Computed values

Formula; Symmetry; System; Method; Remark; Result
C20H17ClN2O4; P1; -; rVV10; -; theoretical band gap 3.14 eV
AuAlGeSe4; I-4; on the lattice of AuAlSiSe4; r²SCAN; -; theoretical smallest direct gap 1.377 eV
calcium hafnium zirconium antimonide (Ca2HfZrSb4); P2/m, no. 10; -; GGA-PBEsol; -; volume 27.0 Å³/atom
Ir4As4TeS3; R3, no. 146; -; MACE-MPA-0+D3(BJ) (machine-learned potential); without LO-TO splitting; top optical phonon 350 cm-1
LiO2Br; P4_2/ncm, no. 138; (001) plane strained biaxially by -1.2%; HSE06+D3; -; volume 14.2 Å³/atom
Ce2CN2O2; P-3m1; -; OFR2; -; theoretical band gap 0.00 eV
211 MAX phase vanadium aluminium carbide; -; (11-20) plane strained biaxially by -1.6%; PET-MAD-S 1.6 (machine-learned potential); -; "energy relative to the unstrained cell 7.365 meV/atom; mean in-plane stress, positive in tension -6.391 GPa"
Fe4AlSi3; P4/mmm; -0.8% biaxial strain in the (100) plane; r²SCAN; -; "density of states within about 0.2 eV of the Fermi level 0.332 states/eV per atom; energy relative to the unstrained cell 2.371 meV/atom; mean in-plane stress, positive in tension -4.495 GPa"
Sn2H4O2SSe; Pc, no. 7; -; rVV10; -; volume 16.5 Å³/atom
Ca2SO; Pmma, no. 51; -; WC; without LO-TO splitting; top optical phonon 401 cm-1
CeNiAlSn3 intermetallic; Cmcm, no. 63; -; DFT-LDA; doubtful: it includes the strain energy of another functional's geometry; energy of formation -0.42 eV/atom
Sn2HfO4; P42/mbc; -; GGA-PBEsol; -; energy of formation -2.22 eV/atom
LuPt3Ge; P4mm; -; r2SCAN-L; -; volume 19.0 Å³/atom
La2TaNbN4O2; Pm; -; HSE; -; energy of formation -2.02 eV/atom
GaB4As3PSb; P1, no. 1; -; HSE; -; theoretical band gap 1.53 eV
strontium manganese lead silicide (Sr2Mn4PbSi3); Amm2, no. 38; -; HSEsol; -; theoretical band gap 0.00 eV